## MnS (space group R-3m), neutral H interstitial, 28-atom cell
DFT-PBE results
calculated largest energy gap near the Fermi level: 0.545 eV
calculated energy separation between the highest filled and lowest empty states: 0.545 eV

## Pt (space group Fm-3m), (001) surface, 3.9 Å film
DFT-r2SCAN results
surface formation energy: 2.10 J/m^2
expt.: Pt (Fm-3m): mean surface energy = 2.28 J/m² (solid at melting point)

## CdHgSeTe (space group #160), (112̄0) facet, t_film = 6.7 Å
DFT-PBEsol results
nearest-neighbor distance averaged over all atoms: 2.645 Å
slab thickness between the outermost nuclei: 4.988 Å
shortest interatomic contact: 2.579 Å

## HfTaTiRuO₈ (space group #2)
LAK results
remark: doubtful: it includes the strain energy of another functional's geometry
enthalpy of mixing ΔH_mix from the C2/m end members HfTaTi₂O₈ and HfTaRu₂O₈: -42.18 meV per atom

## CaF₂ (space group #26)
DFT-PBE results
formation enthalpy: -3.75 eV atom⁻¹
expt.: CaF2 (fluorite, Fm-3m): formation enthalpy = -4.2425 eV/atom (298.15 K)

## Ti2HfCN2 (space group P3m1), W substituting for Hf, 1 in 4
DFT-r2SCAN results
density of states within about 0.4 eV of the Fermi energy: 0.359 states/eV per atom

## TiWNi₂ (space group #123), (110) facet, t_film = 7.5 Å
DFT-PBE results
density of states within about 0.2 eV of the Fermi energy: 1.173 states/eV per atom
highest spin magnetic moment among all atomic sites: 0.001 Bohr magnetons

## YRu₂Si₂ (space group #139), (100) facet, t_film = 6.2 Å
DFT-PBEsol results
work function Φ: 4.44 eV